{"compound": "a-SiO₂ with a surface OH coverage of 4.1 per nm²", "system": "reaction [C2H2N3]* + MoCl5 → Cl* + [C2H2N3]MoCl4 at a full inhibitor layer of 1,2,4-triazole (bound by triazole + OH* → C2H2N3* + H2O; 3.4 per nm²), slab cell with a surface area of 1.45 nm²", "method": "optB88-vdW//r2SCAN+rVV10", "remark": "not checked against measurements; one patch of a glass that a learned potential made; the slab has a lower form", "energy of the transition state with respect to the separated reactants [eV]": -0.37, "activation energy from the adsorbed state [eV]": 1.19, "ΔE_r for forming the adsorbed products from the non-interacting reactants [eV]": -0.68, "overall reaction energy, separated reactants to separated products [eV]": 0.39}